Within PET-OMAD-S (machine-learned potential), CuAg<sub>9</sub> in P4/m (+1.5% biaxial strain in the (100) plane) is found to have a volume of 16.3 Å³ per atom. Al<sub>7</sub>NiNb<sub>2</sub>Ti<sub>2</sub> in Imm2 was studied in PET-OMat-S (machine-learned potential) (remark: without LO-TO splitting), where its highest zone-center phonon equals 371 cm⁻¹. Ta2Ir5Mn in Amm2 was studied in PBEsol, where its density of states within about 0.2 eV of the Fermi level equals 0.579 states/eV per atom, its spin polarisation near the Fermi level equals -24.05 % and its largest spin moment on one atom equals 2.221 μB. Ag<sub>7</sub>Ni in I4/mmm was studied in EAM (force field), where its volume equals 16.5 Å³ per atom. Within PBEsol, RuTa<sub>8</sub> in I4/mmm is found to have a volume of 17.1 Å³ per atom. Mn<sub>8</sub>Ir in I4/mmm (on the lattice of IrNi8) was studied in r2SCAN, where its shear modulus (Hill average) equals 148.1 GPa, its Young's modulus (Hill average) equals 381.4 GPa, its elastic constant C11 equals 542.3 GPa, its elastic constant C12 equals 131.0 GPa, its elastic constant C13 equals 229.2 GPa and its elastic constant C33 equals 428.9 GPa. Within r2SCAN, Ga<sub>8</sub>Mn<sub>3</sub>Hf in P3m1 is found to have a lattice constant c of 8.243 Å, a density of 7.694 g/cm³, a mean distance to the nearest neighbour of 2.664 Å and a shortest distance from Mn to its first shell of neighbours of 2.938 Å. GaNi<sub>4</sub>Pt<sub>4</sub> in I4/mmm was studied in HSE06, where its formation energy equals -0.43 eV per atom. Zr2RuPt3Si4 in P-4m2 (at 10 GPa) was studied in r2SCAN, where its change in volume equals -4.447 %. Ag7Mg in Fmmm was studied in r2SCAN, where its volume equals 17.4 Å³ per atom. Cr<sub>4</sub>W<sub>4</sub>Ta in I4/mmm was studied in r²SCAN+SOC, where its calculated band gap equals 0.00 eV. Within PBEsol+DMFT, 3R-MoSe<sub>2</sub> (-1% uniaxial strain along [0001]) is found to have a largest lasting moment of a d shell in the paramagnet of 0.000 μB and a largest instantaneous moment of a d shell of 1.749 μB. CoRbS<sub>2</sub> in R-3m was studied in PET-OMat-S (machine-learned potential) (remark: without LO-TO splitting), where its highest zone-center phonon equals 326 cm⁻¹. Within HSE06, PbSnLa<sub>4</sub>O<sub>10</sub> in P2/m (+4.5% uniaxial strain along [010], other dimensions held) is found to have a mean distance to the nearest neighbour of 2.264 Å, a shortest distance from Sn to its first shell of neighbours of 2.044 Å and a longest distance from Sn to its first shell of neighbours of 2.219 Å. PtIrBa<sub>2</sub>Se<sub>6</sub> in Fm-3m was studied in LAK, where its density of states within about 0.2 eV of the Fermi level equals 1.127 states/eV per atom. A two-dimensional crystal of Ge<sub>2</sub>S<sub>3</sub>Se was studied in r2SCAN, where its hole mass (harmonic mean over directions) equals 0.272 m_e. Y3Sc3Al2N8 in R3m was studied in HISS, where its electron effective mass equals 0.36 electron masses. InAl2Ga2Sb5 in Cc was studied in PET-OMat-S (machine-learned potential), where its shear modulus (Hill average) equals 24.98 GPa, its Young's modulus (Hill average) equals 62.89 GPa, its highest zone-centre vibration of the computed cell equals 296.8 cm⁻¹, its energy relative to the Imm2 order equals -0.315 meV/atom, its Poisson's ratio (Hill average) equals 0.259 and its Vickers hardness (empirical estimate) equals 3.773 GPa. Within evGW@r²SCAN, cubic perovskite CaRbH<sub>3</sub> is found to have a calculated smallest direct gap of 7.389 eV. Within HSE06, Cu<sub>5</sub>Ag<sub>2</sub> in I4/mmm (started as I4/mmm) is found to have a formation energy of 0.04 eV per atom. Within r2SCAN, HfAl<sub>2</sub>SrO<sub>6</sub> in R32 is found to have an electron effective mass of 0.72 electron masses. Within OFR2, Pt<sub>3</sub>Pd<sub>3</sub>V<sub>2</sub> in Fmmm is found to have a volume of 14.4 Å³ per atom. Within GLLB-SC, C14H12N2O4 in P-1 (at 3 GPa) is found to have a calculated band gap of 3.94 eV. Within LDA, SrSO<sub>3</sub> in P2<sub>1</sub>/m is found to have a calculated band gap of 4.11 eV. Within SCAN, Pb<sub>3</sub>Sn<sub>5</sub>Si<sub>2</sub> in Imm2 (-3% biaxial strain in the (010) plane) is found to have a density of states within about 0.2 eV of the Fermi level of 0.129 states/eV per atom and a mean in-plane stress, positive in tension of -2.354 GPa. Within BEEF-vdW, InAg<sub>2</sub>Sc<sub>3</sub> in P4/mmm (remark: without LO-TO splitting) is found to have a highest zone-center phonon of 196 cm⁻¹. Within LDA, 1T-VTe<sub>2</sub> in P-3m1 (-0.5% uniaxial strain along [0001]) (remark: doubtful) is found to have a magnetocrystalline anisotropy (positive for an easy axis) of -0.122 meV/atom and a magnetocrystalline anisotropy per volume (positive for an easy axis) of -0.791 MJ/m³. Within r²SCAN+SOC, Ni<sub>3</sub>W in Pm-3n is found to have a calculated band gap of 0.00 eV. Within HSE03, IrTa in Cmcm is found to have a density of states within about 0.2 eV of the Fermi level of 0.416 states/eV per atom, a mean Fermi velocity of 3.740 10⁵ m/s, a shear modulus (Hill average) of 116.3 GPa, a Young's modulus (Hill average) of 306.8 GPa, a Poisson's ratio (Hill average) of 0.319 and a longitudinal speed of sound in a polycrystal of 4.802 km/s. Within r²SCAN+D4, LiH<sub>3</sub>O<sub>2</sub> in C2/m (-1.5% biaxial strain in the (001) plane) is found to have an electron effective mass of 0.55 electron masses. GaAl<sub>4</sub>Zn<sub>3</sub> in R-3m was studied in vdW-DF3-opt2, where its density of states within about 0.2 eV of the Fermi level equals 0.345 states/eV per atom. MnFe2Pt9 in P4/mmm was studied in AM05 (remark: not the ground state), where its density of states within about 0.4 eV of the Fermi level equals 0.984 states/eV per atom, its spin polarisation near the Fermi level equals -25.40 % and its largest spin moment on one atom equals 3.749 μB.